Simulation summary

According to r2SCAN-D4//ωB97X-D3(BJ), the gas-phase ligand exchange SiH2I2 + SiCl4 → SiHClI2 + SiHCl3 (remark: not checked against measurements) has an activation enthalpy at 298 K (from separated reactants, singlet path) of 166.3 kJ/mol.
At the r2SCAN+rVV10 level, the short-circuited Rh/o-Hf0.5Zr0.5O2/Rh heterostructure (polar Pca2_1 phase, all layers (111)-oriented) (6 cation planes thick, ordered alloy, fcc Rh strained to fit the film, abrupt single-domain model, polarization counted from cubic fluorite, with 1 O added for each outermost cation at its top interface, polarized toward the top interface, at the interface that the polarization points toward) (remark: not checked against measurements) shows an areal density of contacts from the film's Hf to the electrode's Rh of 8.8 per nm², a shortest length of contacts from the film's Hf to the electrode's Rh of 3.67 Å and a mean length of contacts from the film's Hf to the electrode's Rh of 3.73 Å.